{"compound": "MnAl (manganese aluminum)", "space_group": "P4/mmm", "system": "In on the Al site (InAl), 1 out of 16", "method": "r2SCAN", "remark": "doubtful: it includes the strain energy of another functional's geometry", "energy of substitution [eV]": 1.3}
{"compound": "Fe2Co5PtNi4", "space_group": "P-1", "method": "HSE06", "near-Fermi-level density of states (DOS, window half-width ≈ 0.4 eV) [states/eV per atom]": 0.283, "near-E_F spin polarization [%]": -31.42, "largest local magnetic moment (spin contribution) [Bohr magnetons]": 3.358}
{"compound": "FeLaMnSi2", "space_group": "I-4m2", "system": "(100) surface, film thickness 4.0 Å", "method": "HSEsol", "calculated band gap [eV]": 0.0}
{"compound": "LaNO2Sc2", "space_group": "P-3m1", "system": "(11-20) surface, film thickness 9.7 Å", "method": "r2SCAN", "⟨d_NN⟩ [Å]": 2.170, "distance between the top and bottom atomic planes of the slab [Å]": 8.644, "shortest nearest-neighbor distance [Å]": 2.011}
{"compound": "WMoS3Te", "space_group": "Pm", "system": "sheet, 2 layers", "method": "r²SCAN+rVV10", "electron affinity [eV]": 4.7}
{"compound": "Ag3BaSn", "space_group": "I4mm", "system": "Cd on the Ag site (CdAg) (5-fold site), 1 out of 15", "method": "PET-OMat-S (machine-learned potential)", "energy of substitution [eV]": -0.1}
{"compound": "Hf2PdH2", "space_group": "I4/mmm", "method": "optB88-vdW", "near-Fermi-level density of states (DOS, window half-width ≈ 0.4 eV) [states/eV per atom]": 0.611}
{"compound": "Au2Cu3InSn6", "space_group": "R-3", "method": "PBEsol", "formation energy per atom [eV per atom]": -0.1}
{"compound": "AA-stacked graphite (carbon)", "system": "N substitutional (NC), 1 out of 36", "method": "PET-OMat-S (machine-learned potential)", "remark": "doubtful: it includes the strain energy of another functional's geometry", "energy of substitution [eV]": 0.3}
{"compound": "KIO2F2", "space_group": "Pca21", "system": "Ir substituting for I, 1 in 4", "method": "r2SCAN", "remark": "doubtful", "length of lattice vector b [Å]": 6.327, "cell length c [Å]": 7.697, "relative variation of the volume per atom [%]": -9.557}
{"compound": "Co3Ta", "space_group": "I4/mmm", "method": "PBEsol+DMFT", "largest screened d-shell local moment in the paramagnetic phase [Bohr magnetons]": 0.437, "maximum instantaneous local moment of a d shell [Bohr magnetons]": 1.491}
{"compound": "GdPdTl", "space_group": "P-62m", "system": "(10-10) surface, film thickness 13.3 Å", "method": "PBEsol", "⟨d_NN⟩ [Å]": 2.847, "distance between the top and bottom atomic planes of the slab [Å]": 11.51, "shortest nearest-neighbor distance [Å]": 2.801}
{"compound": "ordered In0.5Al0.5Se", "space_group": "P-1", "system": "(110) surface, film thickness 14.1 Å", "method": "HISS", "calculated direct gap E_g,dir [eV]": 1.828}
{"compound": "Ca3MgO4", "space_group": "Pmmm", "system": "As substituting for O (site 2 of 3), 1 in 16", "method": "LDA", "net spin magnetisation per cell [Bohr magnetons]": 1, "largest local magnetic moment (spin contribution) [Bohr magnetons]": 0.590}
{"compound": "ZrCo2BSi", "space_group": "I4mm", "method": "HSE06", "near-Fermi-level density of states (DOS, window half-width ≈ 0.4 eV) [states/eV per atom]": 0.281}
{"compound": "Ca3Ga3Ni2", "space_group": "C2/m", "system": "(010) surface, film thickness 8.2 Å", "method": "HSE06", "calculated band gap [eV]": 0.0}